Calculated properties

At the r²SCAN+rVV10 level, the band of the antisymmetric deformation of CH3 bonded to O (4 modes per cell) at the reacting site after the step O-H* + SiPh(OMe)3 → O-SiPh(OMe)2* + MeOH on amorphous SiO2 with 4.1 OH per nm² (1.5 nm² cell) (remark: not checked against measurements; one small patch, and a learned potential made the glass; the product may have lower forms) shows an absolute IR intensity A per cell (E-field perpendicular to the surface) of 7.7 km/mol.
According to r²SCAN+rVV10, the band of the Ge-N stretch of NH2 bonded to Ge (mixed with the wag of NH2 bonded to Ge; the lower in wavenumber of 2 such; one mode per cell) at the reacting site after the step NH3(g) → NH2* + H* (at the two atoms of one dimer (bare Ge and bare Ge)) on otherwise H-covered Si(001)-2×1 (2.4 nm² cell) (remark: not checked against measurements; this method's intensities are noisy on Si and Ge, and weak ones by twofold or more; the product may have lower forms) has an absolute IR intensity A per cell (E-field perpendicular to the surface) of 56 km/mol.